Relaxed structures from a DFT study of the reaction O-H* + SiH3(NiPr2) → O-SiH3* + HNiPr2 (first ligand exchange) on hydroxylated MgO(111), with 13.1 bridging OH per nm²

They can include metastable forms, forms that only their symmetry keeps from distorting, and reference structures, such as a clean host or a free molecule. Many lattices were held, and may come from another functional. Learned potentials proposed many of the starting structures, and made any amorphous part.

A slab (6 C, 41 H, 36 Mg, 1 N, 48 O and 1 Si atoms), relaxed in r2SCAN+rVV10 with the first 36 atoms held:
133
Lattice="10.2758 0 0 -5.1379 8.8991 0 0 0 27.5" pbc="T T F"
H 0.854 1.482 6
H 5.992 1.482 6
H 3.423 2.966 6
H 8.561 2.966 6
H 0.854 4.449 6
H 5.992 4.449 6
H -1.714 5.932 6
H 3.423 5.932 6
H 0.854 7.415 6
H 5.992 7.415 6
H -1.714 8.898 6
H 3.424 8.898 6
O 0.855 1.48 6.954
O 5.993 1.48 6.954
O 3.424 2.963 6.954
O 8.562 2.963 6.954
O 0.855 4.446 6.954
O 5.993 4.446 6.954
O -1.714 5.929 6.954
O 3.424 5.929 6.954
O 0.855 7.412 6.954
O 5.993 7.412 6.954
O -1.714 8.896 6.954
O 3.424 8.896 6.954
Mg 2.567 1.48 8.016
Mg 7.705 1.48 8.016
Mg -0.002 2.963 8.016
Mg 5.136 2.963 8.016
Mg 2.567 4.446 8.016
Mg 7.705 4.446 8.016
Mg -0.002 5.93 8.016
Mg 5.136 5.93 8.016
Mg -2.57 7.413 8.016
Mg 2.567 7.413 8.016
Mg -0.002 8.896 8.016
Mg 5.136 8.896 8.016
O 4.284 1.485 9.239
O 9.416 1.477 9.232
O 1.709 2.962 9.23
O 6.848 2.963 9.239
O -0.863 4.446 9.235
O 4.283 4.445 9.232
O 1.708 5.931 9.226
O 6.85 5.929 9.238
O -0.856 7.416 9.229
O 4.282 7.408 9.233
O -3.427 8.897 9.227
O 1.712 8.895 9.235
Mg 3.43 0.006 10.45
Mg 0.853 1.478 10.447
Mg 3.417 2.958 10.443
Mg 8.566 2.955 10.448
Mg 0.852 4.447 10.446
Mg 5.987 4.436 10.434
Mg -1.691 5.934 10.423
Mg 3.413 5.929 10.428
Mg -4.288 7.429 10.424
Mg 3.422 8.896 10.45
Mg 5.993 1.473 10.456
Mg 0.856 7.413 10.452
O 2.567 1.479 11.646
O -0.009 2.959 11.648
O 2.565 4.457 11.618
O -0.009 5.929 11.648
O -2.562 7.43 11.623
O 2.573 7.398 11.646
O 5.139 8.885 11.649
O 5.141 0 11.662
O 7.707 1.477 11.654
O 5.148 2.983 11.685
O 7.685 4.443 11.67
O 5.149 5.907 11.669
Mg -3.349 5.987 12.718
Mg 4.208 4.455 12.829
Mg 4.264 1.481 12.912
Mg 9.412 1.471 12.895
Mg 1.699 2.948 12.858
Mg 6.86 2.949 12.862
Mg -0.836 4.441 12.904
Mg 1.72 5.924 12.884
Mg -0.833 7.414 12.899
Mg 4.252 7.39 12.86
Mg -3.437 8.881 12.886
Mg 1.711 8.897 12.897
O 0.85 1.454 13.929
O 5.992 1.525 13.932
O 3.419 2.981 13.895
O 8.531 2.975 13.925
O 0.86 4.433 13.908
O -1.755 5.916 13.891
O 5.994 7.29 13.923
O 0.866 7.412 13.937
O -1.728 8.88 13.925
O 3.43 8.882 13.924
O 3.433 5.906 14.046
O 5.86 4.558 14.235
H 5.864 5.545 14.375
H 3.236 3.27 14.796
H 1.16 4.467 14.825
H -1.774 5.941 14.847
H 5.627 7.482 14.802
H 3.409 0.013 14.881
H 6.048 1.421 14.88
H 0.874 1.521 14.882
H -1.679 2.94 14.878
H 1.008 7.315 14.882
H 3.498 8.668 14.858
H 5.422 4.324 15.135
Si 3.411 5.871 15.728
H 2.564 4.554 15.799
H 4.33 7.159 15.848
H 7.318 4.181 16.289
H 6.151 6.374 16.316
H 2.276 6.64 16.413
H 4.899 2.232 16.456
H 3.144 2.44 16.559
N 4.714 4.924 16.66
C 4.078 2.515 17.121
C 5.932 5.649 17.106
C 7.162 4.743 17.214
H -2.222 5.353 17.396
C 4.291 3.919 17.683
H 4.032 1.789 17.939
H 2.177 4.366 17.926
H 7.092 4.03 18.041
H 4.882 7.135 18.276
H 5.133 3.83 18.377
C 5.736 6.462 18.384
C 3.087 4.343 18.528
H -3.651 7.063 18.594
H 3.234 5.333 18.961
H 2.939 3.631 19.347
H 5.565 5.818 19.252

A slab (6 C, 41 H, 36 Mg, 1 N, 48 O and 1 Si atoms), relaxed in r2SCAN+rVV10 with the first 36 atoms held:
133
Lattice="10.2758 0 0 -5.1379 8.8991 0 0 0 27.5" pbc="T T F"
H 0.854 1.482 6
H 5.992 1.482 6
H 3.423 2.966 6
H 8.561 2.966 6
H 0.854 4.449 6
H 5.992 4.449 6
H -1.714 5.932 6
H 3.423 5.932 6
H 0.854 7.415 6
H 5.992 7.415 6
H -1.714 8.898 6
H 3.424 8.898 6
O 0.855 1.48 6.954
O 5.993 1.48 6.954
O 3.424 2.963 6.954
O 8.562 2.963 6.954
O 0.855 4.446 6.954
O 5.993 4.446 6.954
O -1.714 5.929 6.954
O 3.424 5.929 6.954
O 0.855 7.412 6.954
O 5.993 7.412 6.954
O -1.714 8.896 6.954
O 3.424 8.896 6.954
Mg 2.567 1.48 8.016
Mg 7.705 1.48 8.016
Mg -0.002 2.963 8.016
Mg 5.136 2.963 8.016
Mg 2.567 4.446 8.016
Mg 7.705 4.446 8.016
Mg -0.002 5.93 8.016
Mg 5.136 5.93 8.016
Mg -2.57 7.413 8.016
Mg 2.567 7.413 8.016
Mg -0.002 8.896 8.016
Mg 5.136 8.896 8.016
O 4.279 1.48 9.23
O 9.418 1.48 9.232
O 1.712 2.964 9.232
O 6.849 2.964 9.233
O -0.86 4.446 9.233
O 4.279 4.447 9.233
O 1.712 5.93 9.231
O 6.847 5.928 9.235
O -0.859 7.413 9.231
O 4.28 7.412 9.233
O -3.427 8.896 9.231
O 1.712 8.895 9.232
Mg 0.856 1.48 10.44
Mg 5.991 1.482 10.443
Mg 3.424 2.961 10.44
Mg 8.56 2.963 10.444
Mg 0.854 4.446 10.438
Mg 5.994 4.445 10.445
Mg -1.717 5.93 10.445
Mg 3.424 5.93 10.437
Mg 0.853 7.414 10.438
Mg 5.995 7.411 10.444
Mg -1.715 8.896 10.442
Mg 3.423 8.897 10.439
O 2.567 1.481 11.648
O 0.003 2.963 11.648
O 5.134 2.963 11.643
O 0.003 5.928 11.641
O -0.003 8.896 11.645
O 5.134 8.896 11.647
O 7.703 1.482 11.652
O 7.703 4.445 11.663
O 2.569 4.454 11.656
O 5.129 5.928 11.66
O -2.573 7.41 11.651
O 2.572 7.409 11.655
Mg 1.703 5.932 12.849
Mg 6.844 0.002 12.867
Mg 4.277 1.483 12.87
Mg 9.414 1.474 12.859
Mg 1.71 2.962 12.869
Mg 6.841 2.972 12.882
Mg -0.854 4.446 12.862
Mg 4.28 4.442 12.852
Mg 6.849 5.925 12.898
Mg -0.858 7.418 12.861
Mg 4.282 7.416 12.854
Mg -3.429 8.896 12.87
O 3.421 0.001 13.924
O 0.844 1.487 13.927
O 5.992 1.484 13.919
O 3.422 2.972 13.917
O 8.562 2.96 13.932
O 0.86 4.455 13.93
O 5.965 4.453 13.941
O -1.7 5.933 13.917
O 0.854 7.411 13.912
O 5.983 7.419 13.92
O 3.421 8.884 13.926
O 3.414 5.933 14.015
H 8.535 0.029 14.88
H 0.921 1.427 14.877
H 5.934 1.482 14.872
H -1.488 2.891 14.857
H 3.434 3.008 14.873
H 5.907 4.32 14.891
H 0.885 4.428 14.885
H -1.565 5.936 14.861
H 0.916 7.424 14.866
H 5.952 7.355 14.873
H -1.719 8.854 14.878
Si 3.41 5.956 15.617
H 7.113 3.102 16.03
H 3.076 4.634 16.23
H -2.884 5.392 16.164
H 4.717 6.364 16.209
H 2.412 6.913 16.196
H -0.857 3.962 16.384
H 5.701 1.038 16.757
H 7.477 1.001 16.848
N 6.709 3.585 16.83
C -2.755 4.79 17.073
C -1.259 4.503 17.246
H -0.689 5.434 17.342
C 6.563 1.212 17.413
C 6.544 2.639 17.944
H 4.394 2.776 17.987
H -1.066 3.908 18.144
H 5.944 5.846 18.125
H 6.497 0.49 18.23
C 7.003 5.614 18.244
H -2.718 6.554 18.302
H 7.375 2.739 18.663
C 5.231 2.889 18.683
H 5.179 3.895 19.098
H 7.145 5.093 19.196
H 5.107 2.174 19.503

A slab (6 C, 41 H, 36 Mg, 1 N, 48 O and 1 Si atoms), relaxed in r2SCAN+rVV10 with the first 36 atoms held:
133
Lattice="10.2758 0 0 -5.1379 8.8991 0 0 0 27.5" pbc="T T F"
H 0.854 1.482 6
H 5.992 1.482 6
H 3.423 2.966 6
H 8.561 2.966 6
H 0.854 4.449 6
H 5.992 4.449 6
H -1.714 5.932 6
H 3.423 5.932 6
H 0.854 7.415 6
H 5.992 7.415 6
H -1.714 8.898 6
H 3.424 8.898 6
O 0.855 1.48 6.954
O 5.993 1.48 6.954
O 3.424 2.963 6.954
O 8.562 2.963 6.954
O 0.855 4.446 6.954
O 5.993 4.446 6.954
O -1.714 5.929 6.954
O 3.424 5.929 6.954
O 0.855 7.412 6.954
O 5.993 7.412 6.954
O -1.714 8.896 6.954
O 3.424 8.896 6.954
Mg 2.567 1.48 8.016
Mg 7.705 1.48 8.016
Mg -0.002 2.963 8.016
Mg 5.136 2.963 8.016
Mg 2.567 4.446 8.016
Mg 7.705 4.446 8.016
Mg -0.002 5.93 8.016
Mg 5.136 5.93 8.016
Mg -2.57 7.413 8.016
Mg 2.567 7.413 8.016
Mg -0.002 8.896 8.016
Mg 5.136 8.896 8.016
O 4.284 1.485 9.238
O 9.416 1.478 9.231
O 1.709 2.963 9.229
O 6.848 2.963 9.238
O -0.863 4.446 9.233
O 4.283 4.445 9.232
O 1.708 5.931 9.225
O 6.849 5.929 9.237
O -0.856 7.416 9.228
O 4.282 7.408 9.233
O -3.427 8.898 9.226
O 1.712 8.896 9.234
Mg 3.429 0.006 10.45
Mg 0.852 1.478 10.447
Mg 3.417 2.959 10.442
Mg 8.566 2.956 10.447
Mg 0.852 4.447 10.446
Mg 5.987 4.437 10.434
Mg -1.691 5.935 10.423
Mg 3.412 5.93 10.427
Mg -4.288 7.43 10.424
Mg 5.993 1.474 10.455
Mg 0.856 7.414 10.452
Mg 3.422 8.896 10.451
O 2.567 1.48 11.645
O -0.011 2.959 11.646
O 2.565 4.458 11.616
O -0.01 5.931 11.646
O -2.563 7.431 11.623
O 2.573 7.399 11.645
O 5.139 8.885 11.649
O 5.14 0.001 11.661
O 7.705 1.478 11.654
O 5.148 2.985 11.686
O 7.684 4.444 11.669
O 5.149 5.907 11.668
Mg -3.35 5.989 12.717
Mg 4.206 4.459 12.828
Mg 4.264 1.483 12.912
Mg 9.411 1.472 12.897
Mg 1.699 2.95 12.857
Mg 6.86 2.948 12.859
Mg -0.838 4.442 12.903
Mg 1.717 5.925 12.882
Mg -0.834 7.414 12.9
Mg 4.251 7.39 12.862
Mg -3.438 8.881 12.888
Mg 1.71 8.898 12.897
O 0.85 1.455 13.928
O 5.991 1.527 13.934
O 3.421 2.984 13.895
O 8.53 2.976 13.923
O 0.858 4.433 13.903
O -1.758 5.915 13.892
O 5.995 7.287 13.925
O 0.864 7.413 13.935
O -1.729 8.881 13.925
O 3.429 8.882 13.923
O 3.429 5.907 14.041
O 5.859 4.552 14.244
H 5.876 5.537 14.399
H 3.237 3.26 14.799
H 1.171 4.472 14.817
H -1.773 5.944 14.848
H 5.631 7.473 14.806
H 3.411 0.014 14.881
H 6.047 1.428 14.883
H 0.872 1.52 14.882
H -1.69 2.953 14.877
H 1.01 7.319 14.879
H 3.494 8.673 14.859
H 5.403 4.301 15.123
Si 3.395 5.879 15.724
H 2.52 4.581 15.789
H 4.34 7.149 15.845
H 7.258 4.111 16.342
H 6.14 6.321 16.352
H 2.269 6.677 16.391
H 4.778 2.215 16.479
H 3.024 2.458 16.559
N 4.657 4.911 16.677
C 3.954 2.519 17.131
C 5.887 5.603 17.141
C 7.088 4.66 17.272
H -2.283 5.235 17.499
C 4.186 3.921 17.693
H 2.072 4.413 17.895
H 3.882 1.797 17.952
H 6.965 3.933 18.08
H 4.865 7.126 18.288
H 5.008 3.815 18.407
C 5.694 6.425 18.413
C 2.974 4.376 18.51
H -3.677 6.996 18.641
H 3.134 5.368 18.936
H 2.798 3.676 19.334
H 5.483 5.789 19.278

A slab (6 C, 41 H, 36 Mg, 1 N, 48 O and 1 Si atoms), relaxed in r2SCAN+rVV10 with the first 36 atoms held:
133
Lattice="10.2758 0 0 -5.1379 8.8991 0 0 0 27.5" pbc="T T F"
H 0.854 1.482 6
H 5.992 1.482 6
H 3.423 2.966 6
H 8.561 2.966 6
H 0.854 4.449 6
H 5.992 4.449 6
H -1.714 5.932 6
H 3.423 5.932 6
H 0.854 7.415 6
H 5.992 7.415 6
H -1.714 8.898 6
H 3.424 8.898 6
O 0.855 1.48 6.954
O 5.993 1.48 6.954
O 3.424 2.963 6.954
O 8.562 2.963 6.954
O 0.855 4.446 6.954
O 5.993 4.446 6.954
O -1.714 5.929 6.954
O 3.424 5.929 6.954
O 0.855 7.412 6.954
O 5.993 7.412 6.954
O -1.714 8.896 6.954
O 3.424 8.896 6.954
Mg 2.567 1.48 8.016
Mg 7.705 1.48 8.016
Mg -0.002 2.963 8.016
Mg 5.136 2.963 8.016
Mg 2.567 4.446 8.016
Mg 7.705 4.446 8.016
Mg -0.002 5.93 8.016
Mg 5.136 5.93 8.016
Mg -2.57 7.413 8.016
Mg 2.567 7.413 8.016
Mg -0.002 8.896 8.016
Mg 5.136 8.896 8.016
O 4.284 1.485 9.238
O 9.416 1.478 9.231
O 1.709 2.963 9.229
O 6.848 2.963 9.238
O -0.864 4.446 9.234
O 4.283 4.445 9.232
O 1.707 5.931 9.225
O 6.849 5.929 9.237
O -0.856 7.416 9.228
O 4.282 7.408 9.232
O -3.427 8.897 9.226
O 1.712 8.896 9.234
Mg 3.429 0.006 10.45
Mg 0.852 1.478 10.447
Mg 3.417 2.958 10.442
Mg 8.566 2.956 10.448
Mg 0.851 4.447 10.445
Mg 5.987 4.436 10.434
Mg -1.691 5.935 10.423
Mg 3.413 5.93 10.427
Mg -4.288 7.43 10.424
Mg 3.421 8.896 10.45
Mg 5.993 1.474 10.455
Mg 0.855 7.414 10.452
O 2.566 1.479 11.645
O -0.011 2.96 11.646
O 2.564 4.457 11.616
O -0.01 5.93 11.646
O -2.563 7.43 11.623
O 2.572 7.399 11.644
O 5.138 8.885 11.648
O 5.14 0.001 11.661
O 7.705 1.478 11.653
O 5.147 2.985 11.685
O 7.684 4.444 11.67
O 5.149 5.907 11.668
Mg -3.351 5.988 12.718
Mg 4.208 4.457 12.828
Mg 4.264 1.482 12.911
Mg 9.41 1.472 12.896
Mg 1.698 2.949 12.856
Mg 6.858 2.95 12.862
Mg -0.839 4.442 12.904
Mg 1.718 5.925 12.882
Mg -0.835 7.414 12.9
Mg 4.251 7.39 12.86
Mg -3.439 8.881 12.887
Mg 1.71 8.898 12.896
O 0.849 1.455 13.926
O 5.991 1.525 13.932
O 3.419 2.982 13.892
O 8.529 2.975 13.924
O 0.857 4.433 13.905
O -1.757 5.917 13.894
O 5.993 7.29 13.924
O 0.864 7.412 13.934
O -1.73 8.881 13.925
O 3.428 8.882 13.922
O 3.43 5.906 14.039
O 5.857 4.557 14.243
H 5.868 5.543 14.383
H 3.234 3.266 14.795
H 1.16 4.468 14.821
H -1.781 5.946 14.849
H 5.628 7.477 14.804
H 3.409 0.012 14.881
H 6.051 1.424 14.881
H 0.871 1.519 14.88
H -1.689 2.95 14.878
H 1.004 7.319 14.88
H 3.495 8.672 14.858
H 5.408 4.325 15.14
Si 3.4 5.873 15.722
H 2.543 4.563 15.788
H 4.327 7.154 15.845
H 7.3 4.174 16.318
H 6.131 6.366 16.347
H 4.827 2.227 16.424
H 2.266 6.651 16.399
H 3.074 2.44 16.553
N 4.687 4.915 16.659
C 4.016 2.509 17.102
C 5.9 5.634 17.128
C 7.127 4.726 17.247
H -2.26 5.332 17.454
C 4.241 3.909 17.673
H 3.978 1.778 17.917
H 2.131 4.383 17.9
H 7.04 4.004 18.064
H 4.837 7.111 18.3
H 5.077 3.805 18.372
C 5.689 6.435 18.41
C 3.036 4.344 18.509
H -3.698 7.033 18.635
H 3.192 5.332 18.946
H 2.871 3.633 19.326
H 5.508 5.783 19.27

A slab (6 C, 41 H, 36 Mg, 1 N, 48 O and 1 Si atoms), relaxed in r2SCAN+rVV10 with the first 36 atoms held:
133
Lattice="10.2758 0 0 -5.1379 8.8991 0 0 0 27.5" pbc="T T F"
H 0.854 1.482 6
H 5.992 1.482 6
H 3.423 2.966 6
H 8.561 2.966 6
H 0.854 4.449 6
H 5.992 4.449 6
H -1.714 5.932 6
H 3.423 5.932 6
H 0.854 7.415 6
H 5.992 7.415 6
H -1.714 8.898 6
H 3.424 8.898 6
O 0.855 1.48 6.954
O 5.993 1.48 6.954
O 3.424 2.963 6.954
O 8.562 2.963 6.954
O 0.855 4.446 6.954
O 5.993 4.446 6.954
O -1.714 5.929 6.954
O 3.424 5.929 6.954
O 0.855 7.412 6.954
O 5.993 7.412 6.954
O -1.714 8.896 6.954
O 3.424 8.896 6.954
Mg 2.567 1.48 8.016
Mg 7.705 1.48 8.016
Mg -0.002 2.963 8.016
Mg 5.136 2.963 8.016
Mg 2.567 4.446 8.016
Mg 7.705 4.446 8.016
Mg -0.002 5.93 8.016
Mg 5.136 5.93 8.016
Mg -2.57 7.413 8.016
Mg 2.567 7.413 8.016
Mg -0.002 8.896 8.016
Mg 5.136 8.896 8.016
O 4.284 1.485 9.238
O 9.416 1.477 9.231
O 1.709 2.963 9.229
O 6.848 2.963 9.238
O -0.864 4.446 9.234
O 4.283 4.445 9.232
O 1.707 5.931 9.225
O 6.849 5.929 9.237
O -0.856 7.416 9.228
O 4.282 7.408 9.233
O -3.427 8.898 9.226
O 1.712 8.896 9.234
Mg 3.429 0.006 10.45
Mg 0.852 1.478 10.447
Mg 3.417 2.959 10.442
Mg 8.566 2.956 10.448
Mg 0.851 4.447 10.446
Mg 5.987 4.436 10.434
Mg -1.691 5.935 10.423
Mg 3.412 5.93 10.428
Mg -4.288 7.43 10.423
Mg 5.993 1.474 10.455
Mg 0.856 7.414 10.452
Mg 3.422 8.896 10.451
O 2.566 1.479 11.646
O -0.01 2.959 11.646
O 2.565 4.457 11.618
O -0.01 5.93 11.646
O -2.563 7.431 11.622
O 2.572 7.399 11.645
O 5.138 8.885 11.648
O 5.14 0.001 11.661
O 7.705 1.478 11.654
O 5.147 2.985 11.686
O 7.683 4.444 11.67
O 5.149 5.907 11.669
Mg -3.351 5.991 12.717
Mg 4.206 4.458 12.829
Mg 4.264 1.481 12.91
Mg 9.411 1.472 12.896
Mg 1.698 2.95 12.858
Mg 6.859 2.948 12.861
Mg -0.838 4.442 12.903
Mg 1.717 5.925 12.883
Mg -0.835 7.414 12.899
Mg 4.252 7.39 12.862
Mg -3.439 8.881 12.888
Mg 1.71 8.898 12.897
O 0.849 1.455 13.928
O 5.99 1.526 13.934
O 3.421 2.983 13.894
O 8.53 2.976 13.924
O 0.857 4.432 13.905
O -1.758 5.916 13.892
O 5.996 7.289 13.924
O 0.864 7.412 13.935
O -1.729 8.881 13.925
O 3.429 8.882 13.923
O 3.43 5.909 14.042
O 5.856 4.55 14.247
H 5.873 5.534 14.397
H 3.243 3.243 14.803
H 1.17 4.475 14.818
H -1.775 5.947 14.848
H 5.626 7.466 14.805
H 3.406 0.01 14.881
H 6.048 1.432 14.884
H 0.868 1.517 14.882
H -1.679 2.959 14.877
H 1.006 7.325 14.881
H 3.492 8.679 14.86
H 5.399 4.304 15.129
Si 3.401 5.883 15.725
H 2.513 4.595 15.795
H 4.36 7.143 15.841
H 7.255 4.089 16.337
H 4.72 2.209 16.445
H 6.148 6.31 16.353
H 2.289 6.694 16.398
H 2.974 2.481 16.57
N 4.661 4.904 16.672
C 3.918 2.521 17.12
C 5.894 5.59 17.139
C 7.093 4.644 17.266
H -2.276 5.219 17.482
C 4.184 3.915 17.687
H 3.853 1.793 17.936
H 2.084 4.443 17.911
H 6.975 3.923 18.08
H 4.876 7.109 18.296
H 5.014 3.788 18.391
C 5.705 6.407 18.416
C 2.989 4.385 18.519
H -3.665 6.977 18.643
H 3.17 5.371 18.951
H 2.806 3.683 19.34
H 5.497 5.766 19.278

A slab (6 C, 41 H, 36 Mg, 1 N, 48 O and 1 Si atoms), relaxed in r2SCAN+rVV10 with the first 36 atoms held:
133
Lattice="10.2758 0 0 -5.1379 8.8991 0 0 0 27.5" pbc="T T F"
H 0.854 1.482 6
H 5.992 1.482 6
H 3.423 2.966 6
H 8.561 2.966 6
H 0.854 4.449 6
H 5.992 4.449 6
H -1.714 5.932 6
H 3.423 5.932 6
H 0.854 7.415 6
H 5.992 7.415 6
H -1.714 8.898 6
H 3.424 8.898 6
O 0.855 1.48 6.954
O 5.993 1.48 6.954
O 3.424 2.963 6.954
O 8.562 2.963 6.954
O 0.855 4.446 6.954
O 5.993 4.446 6.954
O -1.714 5.929 6.954
O 3.424 5.929 6.954
O 0.855 7.412 6.954
O 5.993 7.412 6.954
O -1.714 8.896 6.954
O 3.424 8.896 6.954
Mg 2.567 1.48 8.016
Mg 7.705 1.48 8.016
Mg -0.002 2.963 8.016
Mg 5.136 2.963 8.016
Mg 2.567 4.446 8.016
Mg 7.705 4.446 8.016
Mg -0.002 5.93 8.016
Mg 5.136 5.93 8.016
Mg -2.57 7.413 8.016
Mg 2.567 7.413 8.016
Mg -0.002 8.896 8.016
Mg 5.136 8.896 8.016
O 4.281 1.477 9.23
O 9.417 1.484 9.227
O 1.713 2.967 9.234
O 6.85 2.962 9.233
O -0.86 4.447 9.233
O 4.282 4.447 9.233
O 1.71 5.93 9.231
O 6.845 5.929 9.238
O -0.861 7.412 9.234
O 4.28 7.413 9.233
O -3.425 8.895 9.228
O 1.711 8.894 9.233
Mg 8.555 0.017 10.422
Mg 0.856 1.485 10.441
Mg 3.426 2.953 10.438
Mg 0.847 4.446 10.442
Mg 5.999 4.441 10.445
Mg 3.422 5.924 10.426
Mg -4.271 7.414 10.432
Mg 0.845 7.414 10.442
Mg 5.991 1.478 10.451
Mg 8.561 2.967 10.454
Mg -1.714 5.927 10.456
Mg -1.712 8.893 10.451
O 0.004 0.013 11.619
O 2.567 1.477 11.644
O 5.139 2.954 11.638
O -0.002 5.928 11.646
O 2.572 7.395 11.649
O 7.708 1.474 11.653
O 0 2.968 11.652
O 7.699 4.447 11.66
O 2.582 4.468 11.652
O 5.112 5.937 11.678
O -2.579 7.407 11.662
O 0 8.887 11.657
Mg 4.27 7.501 12.737
Mg 4.282 4.392 12.829
Mg 1.698 5.926 12.829
Mg 6.842 0.001 12.891
Mg 4.27 1.469 12.894
Mg 9.411 1.49 12.892
Mg 1.705 2.95 12.868
Mg 6.849 2.96 12.891
Mg -0.843 4.448 12.907
Mg -3.413 5.917 12.895
Mg -0.842 7.406 12.903
Mg -3.428 8.883 12.87
O 0.852 1.454 13.921
O 5.984 1.478 13.928
O -1.714 2.968 13.936
O 3.414 2.961 13.895
O 5.965 4.447 13.924
O 0.899 4.462 13.909
O -1.713 5.931 13.938
O 0.9 7.385 13.923
O 5.898 7.36 13.924
O -1.733 8.875 13.933
O 3.426 8.875 13.9
O 3.591 5.887 14.261
H 4.526 6.211 14.314
H 3.364 3.178 14.828
H 1.108 4.478 14.848
H 3.509 8.662 14.833
H 3.446 0.047 14.886
H 5.999 1.434 14.883
H 0.86 1.522 14.874
H 8.56 2.953 14.892
H 5.854 4.386 14.875
H -1.682 5.923 14.894
H 0.99 7.314 14.877
H 5.884 7.592 14.856
H 2.542 4.59 15.933
H 4.106 7.249 16.049
Si 3.287 5.926 16.071
H 5.03 2.691 16.526
H 7.079 4.848 16.47
H 2.008 6.672 16.461
H 3.263 2.559 16.647
H 5.717 6.82 17
C 4.183 2.704 17.219
N 4.449 5.216 17.199
C 6.924 5.142 17.514
C 5.633 5.952 17.664
H -2.487 5.735 17.83
H 4.282 1.853 17.902
C 4.152 4.016 18.009
H 1.997 4.246 18.129
H 6.917 4.233 18.123
H 4.959 3.936 18.745
C 2.853 4.147 18.802
C 5.484 6.503 19.084
H 4.593 7.131 19.151
H 2.691 3.268 19.435
H 2.882 5.032 19.443
H -3.921 7.106 19.36
H 5.393 5.702 19.824

A slab (6 C, 41 H, 36 Mg, 1 N, 48 O and 1 Si atoms), relaxed in r2SCAN+rVV10 with the first 36 atoms held:
133
Lattice="10.2758 0 0 -5.1379 8.8991 0 0 0 27.5" pbc="T T F"
H 0.854 1.482 6
H 5.992 1.482 6
H 3.423 2.966 6
H 8.561 2.966 6
H 0.854 4.449 6
H 5.992 4.449 6
H -1.714 5.932 6
H 3.423 5.932 6
H 0.854 7.415 6
H 5.992 7.415 6
H -1.715 8.898 6
H 3.424 8.898 6
O 0.855 1.48 6.954
O 5.993 1.48 6.954
O 3.424 2.963 6.954
O 8.562 2.963 6.954
O 0.855 4.446 6.954
O 5.993 4.446 6.954
O -1.714 5.929 6.954
O 3.424 5.929 6.954
O 0.855 7.412 6.954
O 5.993 7.412 6.954
O -1.714 8.896 6.954
O 3.424 8.896 6.954
Mg 2.567 1.48 8.017
Mg 7.705 1.48 8.017
Mg -0.002 2.963 8.017
Mg 5.136 2.963 8.017
Mg 2.567 4.446 8.017
Mg 7.705 4.446 8.017
Mg -0.002 5.93 8.017
Mg 5.136 5.93 8.017
Mg -2.57 7.413 8.017
Mg 2.567 7.413 8.017
Mg -0.002 8.896 8.017
Mg 5.136 8.896 8.017
O 4.28 1.481 9.234
O 9.418 1.479 9.233
O 1.712 2.964 9.234
O 6.847 2.964 9.232
O -0.857 4.446 9.231
O 4.28 4.447 9.234
O 1.711 5.929 9.233
O 6.848 5.93 9.233
O -0.858 7.413 9.232
O 4.28 7.413 9.234
O -3.427 8.896 9.233
O 1.71 8.896 9.232
Mg 0.855 1.479 10.441
Mg 5.991 1.481 10.441
Mg 3.425 2.966 10.446
Mg 8.561 2.964 10.439
Mg 0.856 4.448 10.442
Mg 5.989 4.447 10.444
Mg -1.713 5.93 10.439
Mg 3.424 5.929 10.446
Mg 0.855 7.412 10.441
Mg 5.991 7.413 10.443
Mg -1.715 8.897 10.442
Mg 3.422 8.895 10.443
O 7.702 1.485 11.646
O -0.003 2.962 11.647
O -2.568 4.448 11.647
O -0.001 5.929 11.65
O -2.568 7.413 11.65
O 2.565 7.414 11.65
O 2.566 1.479 11.651
O 5.133 2.966 11.658
O 2.571 4.45 11.657
O 5.135 5.929 11.656
O -0.003 8.897 11.651
O 5.137 8.892 11.657
Mg 4.278 1.482 12.868
Mg 9.417 1.482 12.86
Mg 1.709 2.965 12.86
Mg 6.848 2.964 12.862
Mg -0.859 4.448 12.864
Mg 4.277 4.454 12.895
Mg -3.424 5.93 12.853
Mg 1.714 5.932 12.874
Mg -0.858 7.413 12.865
Mg 4.277 7.41 12.876
Mg -3.427 8.897 12.872
Mg 1.704 8.897 12.861
O 8.553 0.004 13.906
O 0.852 1.485 13.928
O 5.993 1.483 13.929
O 3.418 2.959 13.934
O 8.559 2.964 13.926
O 0.846 4.447 13.918
O 6.004 4.452 13.923
O -1.72 5.934 13.93
O 0.852 7.417 13.93
O 5.994 7.412 13.931
O -1.714 8.896 13.93
O 3.419 5.936 13.95
H 8.488 0.064 14.854
H 0.842 1.471 14.883
H 5.955 1.487 14.883
H 3.337 2.921 14.884
H -1.696 2.963 14.88
H 0.904 4.408 14.87
H 6.094 4.432 14.872
H -1.644 5.913 14.882
H 3.43 6.073 14.9
H -4.156 7.288 14.869
H 0.827 7.363 14.883
H -1.701 8.888 14.884
H 4.465 4.349 16.112
H 4.847 8.436 16.071
H 1.969 4.284 16.578
H 2.408 8.191 16.558
H 0.781 6.374 16.866
H 9.294 0.895 16.96
H 5.394 6.471 17.038
C 4.41 8.732 17.028
C 4.743 4.46 17.164
H 5.771 4.11 17.294
N 3.327 6.476 17.257
C 3.14 7.947 17.344
Si 1.888 5.528 17.379
C 4.641 5.914 17.611
H 4.104 3.805 17.768
H 5.163 8.628 17.814
H 7.466 0.587 18.636
C 2.536 8.412 18.673
H 1.519 5.107 18.765
H 1.593 7.9 18.884
C 4.985 6.031 19.097
H 5.954 5.565 19.3
H 5.042 7.07 19.426
H 3.213 8.226 19.51
H 4.229 5.523 19.705
